DFT results

According to r²SCAN, N on O's site with added H near the interface of amorphous HfO2 on amorphous In2O3 (0.6 Å into the amorphous In2O3 from interface 1) (remark: one site in one model; shallow levels aren't counted; the passivant doesn't stay bonded at the defect; includes a wider rearrangement of the stack; a more oxidized form may be more stable; its depth differs with its charge) has a lowest-formation-energy charge state across the whole amorphous In2O3 band gap of 6 e.